Calculated properties

* amorphous SiO2 of low density, one CO2 molecule, at one cell's lowest site, centred 3.04 Å from the nearest atom of the undisturbed glass, closest contact O to O 2.95 Å, at rest: r2SCAN+rVV10 (remark: the glass is a bond-switching model) 7th highest harmonic vibrational wavenumber of the guest in the rigid glass 70 cm-1, 8th highest harmonic vibrational wavenumber of the guest in the rigid glass 40 cm-1, 9th highest harmonic vibrational wavenumber of the guest in the rigid glass 40 cm-1
* glassy ZrO2, one N2 molecule, at the saddle point of the hop through one cell's limiting aperture, a ring window of 5 Zr and 5 O atoms, centered 1.2 Å from the closest atom of the undeformed glass, nearest contact N–O 2.21 Å: r2SCAN+rVV10 (remark: a learned potential made the glass; bonds of the glass change; for the intact gas, which may also react with the glass) largest harmonic wavenumber of the guest species with the host immobilized 2240 cm-1, 2nd highest harmonic frequency of the guest (host atoms fixed) 400 cm-1, guest harm. vib. freq. (3rd highest, glass fixed) 360 cm-1, 4th highest harmonic vibrational wavenumber of the guest in the rigid glass 340 cm-1, 5th highest harmonic vibrational wavenumber of the guest in the rigid glass 260 cm-1
* Si30C10O55H30 model of organosilicate glass (SiCOH) with a methyl-to-silicon ratio of 1:3, one Ne atom, energetically preferred site in one glass model, centered 2.57 Å from the nearest atom of the unperturbed network, closest approach Ne–H at 2.65 Å, guest at rest: r2SCAN+rVV10 (remark: the glass is a bond-switching model) largest harmonic wavenumber of the guest species with the host immobilized 80 cm-1, 2nd highest harmonic frequency of the guest (host atoms fixed) 70 cm-1, guest harm. vib. freq. (3rd highest, glass fixed) 40 cm-1
* methyl-terminated OSG (SiCOH) with Me/Si ≈ 0.67 (Si27C18O45H54 cell), one NO molecule, energetically preferred site in one glass model, centered 2.52 Å from the nearest atom of the unperturbed network, closest approach N–O at 2.68 Å, guest at rest: r2SCAN+rVV10 (remark: the glass is a bond-switching model; the search can miss sites where the gas takes an electron or reacts; a structure isn't fully relaxed) largest harmonic wavenumber of the guest species with the host immobilized 1970 cm-1, 2nd highest harmonic frequency of the guest (host atoms fixed) 160 cm-1, guest harm. vib. freq. (3rd highest, glass fixed) 120 cm-1, 4th highest harmonic vibrational wavenumber of the guest in the rigid glass 90 cm-1, 5th highest harmonic vibrational wavenumber of the guest in the rigid glass 70 cm-1, 6th highest harmonic vibrational wavenumber of the guest in the rigid glass 60 cm-1
* amorphous sp²-bonded BN, one Kr atom, at one cell's lowest site, centred 3.13 Å from the nearest atom of the undisturbed glass, closest contact Kr to B 3.16 Å, at rest: r2SCAN+rVV10 (remark: the glass is a bond-switching model) largest harmonic wavenumber of the guest species with the host immobilized 90 cm-1, 2nd highest harmonic frequency of the guest (host atoms fixed) 70 cm-1, guest harm. vib. freq. (3rd highest, glass fixed) 30 cm-1
* amorphous Si36N22C28H54 (SiCN:H, [H] = 39 at.%), one Ne atom, TS geometry at one supercell's bottleneck, centred 2 Å from the nearest atom of the empty host, with a closest Ne–H contact of 2.13 Å: r2SCAN+rVV10 (remark: the glass is a bond-switching model) largest harmonic wavenumber of the guest species with the host immobilized 190 cm-1, 2nd highest harmonic frequency of the guest (host atoms fixed) 120 cm-1
* hydrogenated amorphous silicon, with 10% H (modelled as H12Si108), one H2 molecule, at one cell's lowest site, centred 2.29 Å from the nearest atom of the undisturbed glass, closest contact H to H 2.27 Å, at rest: r2SCAN+rVV10 (remark: a learned potential made the glass) largest harmonic wavenumber of the guest species with the host immobilized 4350 cm-1, 2nd highest harmonic frequency of the guest (host atoms fixed) 380 cm-1, guest harm. vib. freq. (3rd highest, glass fixed) 230 cm-1, 4th highest harmonic vibrational wavenumber of the guest in the rigid glass 190 cm-1
* phosphosilicate glass with one P to eight Si (modelled as Si32P4O74), one NH3 molecule, at one cell's lowest site, centred 2.26 Å from the nearest atom of the undisturbed glass, closest contact N to Si 2.00 Å, at rest: r2SCAN+rVV10 (remark: the glass is a bond-switching model) largest harmonic wavenumber of the guest species with the host immobilized 3520 cm-1, 2nd highest harmonic frequency of the guest (host atoms fixed) 3510 cm-1, guest harm. vib. freq. (3rd highest, glass fixed) 3420 cm-1, 4th highest harmonic vibrational wavenumber of the guest in the rigid glass 1630 cm-1, 5th highest harmonic vibrational wavenumber of the guest in the rigid glass 1620 cm-1, 6th highest harmonic vibrational wavenumber of the guest in the rigid glass 1340 cm-1